DFT results

r2SCAN+rVV10 predicts that the (101̄1) surface of Tl₃ScIn₂Se₆ (P3̄m1) has a specific surface energy of 0.48 J/m^2.